Computed values

r²SCAN gives NaTl$_{2}$InBr$_{4}$ (P2/m) a density of 5.216 g cm⁻³, a nearest-neighbor distance averaged over all atoms of 3.173 Å, a lattice parameter a of 7.978 Å, a b-axis lattice constant of 4.560 Å, a c of 8.013 Å and a lattice angle β of the conventional cell of 108.9 deg.
r²SCAN gives Na$_{2}$Au$_{2}$Se$_{3}$S (Amm2) a density of 6.170 g cm⁻³, a nearest-neighbor distance averaged over all atoms of 2.625 Å, a lattice parameter a of 3.577 Å, a b-axis lattice constant of 10.37 Å, a c of 10.28 Å and an average Na-site bond length (14 nearest neighbors) of 3.423 Å.
PBEsol gives Y2MnFe3Al4C2 (Fmmm) a density of 5.480 g cm⁻³, a nearest-neighbor distance averaged over all atoms of 2.213 Å, a lattice parameter a of 7.673 Å, a b-axis lattice constant of 7.691 Å, a c of 10.93 Å and a mean interatomic distance between manganese and its 2 nearest neighbouring atoms of 1.913 Å.
r²SCAN gives AgBSe$_{2}$ (I$\bar{4}$2d) a density of 6.009 g cm⁻³, a nearest-neighbor distance averaged over all atoms of 2.230 Å, a lattice parameter a of 5.788 Å, a c of 9.128 Å and an average B-site bond length (4 nearest neighbors) of 2.088 Å.
r²SCAN predicts that LaZrNbO$_{6}$ (P312) has a density of 5.365 g cm⁻³, a nearest-neighbor distance averaged over all atoms of 2.057 Å, a lattice parameter a of 5.417 Å, a c of 5.104 Å and an average Nb-site bond length (6 nearest neighbors) of 1.994 Å.
PBEsol predicts that NaPS$_{2}$ (C2/c) has a density of 2.326 g cm⁻³, a nearest-neighbor distance averaged over all atoms of 2.307 Å, a lattice parameter a of 7.688 Å, a b-axis lattice constant of 8.253 Å, a c of 6.182 Å and a lattice angle β of the conventional cell of 120.7 deg.
r²SCAN gives SrLiBi (P6$_{3}$/mmc) a density of 5.670 g cm⁻³, a nearest-neighbor distance averaged over all atoms of 3.063 Å, a lattice parameter a of 4.886 Å, a c of 8.600 Å and an average Li-site bond length (3 nearest neighbors) of 2.821 Å.
r²SCAN gives CaRhMnSi2 (I-4m2) a density of 5.077 g cm⁻³, a nearest-neighbor distance averaged over all atoms of 2.549 Å, a lattice parameter a of 4.007 Å, a c of 10.35 Å and an average Rh-site bond length (4 nearest neighbors) of 2.413 Å.
r²SCAN gives Rh$_{2}$CdMg$_{3}$ (Cmmm) a density of 6.662 g cm⁻³, a nearest-neighbor distance averaged over all atoms of 2.691 Å, a lattice parameter a of 4.489 Å, a b-axis lattice constant of 13.40 Å, a c of 3.242 Å and an average Mg-site bond length (12 nearest neighbors) of 2.893 Å.
HSE06 predicts that NaBiS2 (R3m) has a density of 5.039 g cm⁻³, a nearest-neighbor distance averaged over all atoms of 2.851 Å, a lattice parameter a of 4.000 Å, a c of 21.12 Å and an average Bi-site bond length (6 nearest neighbors) of 2.824 Å.
r²SCAN gives KYPo₂ (P6₃/mmc, no. 194) a density of 5.902 g cm⁻³, a nearest-neighbor distance averaged over all atoms of 3.292 Å, a lattice parameter a of 4.584 Å, a c of 16.89 Å and an average Y-site bond length (6 nearest neighbors) of 3.190 Å.
r²SCAN predicts that Mg$_{6}$S$_{5}$Te (Cm) has a density of 2.469 g cm⁻³, a nearest-neighbor distance averaged over all atoms of 2.473 Å, a lattice parameter a of 21.27 Å, a b-axis lattice constant of 4.099 Å, a c of 7.090 Å and a lattice angle β of the conventional cell of 109.3 deg.
r²SCAN gives Mo$_{4}$N$_{3}$ (Cmmm) a density of 9.272 g cm⁻³, a nearest-neighbor distance averaged over all atoms of 2.147 Å, a lattice parameter a of 6.072 Å, a b-axis lattice constant of 8.489 Å, a c of 2.959 Å and a mean radius of the first coordination shell around the molybdenum site of 2.179 Å.
PBEsol predicts that TaNiCo$_{4}$ (F$\bar{4}$3m) has a density of 11.51 g cm⁻³, a nearest-neighbor distance averaged over all atoms of 2.419 Å, a lattice parameter a of 6.497 Å and an average Ni-site bond length (16 nearest neighbors) of 2.722 Å.
r²SCAN predicts that wurtzite GeC (P63mc) has a density of 5.892 g cm⁻³, a nearest-neighbor distance averaged over all atoms of 1.976 Å, a mean interatomic distance between germanium and its 4 nearest neighbouring atoms of 1.979 Å and a mean interatomic distance between carbon and its 4 nearest neighbouring atoms of 1.979 Å.
r²SCAN predicts that LuSc$_{3}$N$_{2}$O$_{3}$ (Cm) has a density of 5.550 g cm⁻³, a nearest-neighbor distance averaged over all atoms of 2.087 Å, a lattice parameter a of 10.39 Å, a b-axis lattice constant of 3.197 Å, a c of 8.222 Å and a lattice angle β of the conventional cell of 122.3 deg.
PBEsol gives Sc$_{3}$Al (I4/mmm) a density of 3.202 g cm⁻³, a nearest-neighbor distance averaged over all atoms of 3.042 Å, a lattice parameter a of 4.302 Å, a c of 9.070 Å and an average Al-site bond length (12 nearest neighbors) of 3.098 Å.
r²SCAN gives PdCuAsS (P4/nmm) a density of 5.556 g cm⁻³, a nearest-neighbor distance averaged over all atoms of 2.381 Å, a lattice parameter a of 4.340 Å, a c of 8.791 Å and an average S-site bond length (4 nearest neighbors) of 2.302 Å.
r²SCAN gives Ta$_{2}$NbV$_{3}$ (R$\bar{3}$m) a density of 10.65 g cm⁻³, a nearest-neighbor distance averaged over all atoms of 2.702 Å, a lattice parameter a of 5.125 Å, a c of 12.50 Å, a mean interatomic distance between vanadium and its 6 nearest neighbouring atoms of 2.560 Å and a mean interatomic distance between niobium and its 6 nearest neighbouring atoms of 2.555 Å.
r²SCAN predicts that ZnSn (P$\bar{6}$m2) has a density of 6.912 g cm⁻³, a nearest-neighbor distance averaged over all atoms of 2.925 Å, a lattice parameter a of 3.455 Å, a c of 4.278 Å and an average Zn-site bond length (12 nearest neighbors) of 3.190 Å.
r²SCAN gives HfCuNi$_{3}$Zn (R3m) a density of 10.55 g cm⁻³, a nearest-neighbor distance averaged over all atoms of 2.487 Å, a lattice parameter a of 4.789 Å, a c of 11.50 Å and an average Ni-site bond length (6 nearest neighbors) of 2.384 Å.
r2SCAN+rVV10 predicts that BSe (P63/mmc) has a density of 5.597 g cm⁻³, a nearest-neighbor distance averaged over all atoms of 2.373 Å, a lattice parameter a of 3.270 Å, a c of 5.752 Å and a smallest separation between any boron atom and another atom of 2.373 Å.
r²SCAN predicts that YAgZn (P$\bar{6}$m2) has a density of 6.880 g cm⁻³, a nearest-neighbor distance averaged over all atoms of 2.803 Å, a lattice parameter a of 4.543 Å, a c of 3.540 Å and an average Zn-site bond length (3 nearest neighbors) of 2.623 Å.
r²SCAN predicts that Ga2InN2As (P3m1) has a density of 6.062 g cm⁻³, a nearest-neighbor distance averaged over all atoms of 2.101 Å, a lattice parameter a of 3.563 Å, a c of 8.898 Å and an average In-site bond length (4 nearest neighbors) of 2.179 Å.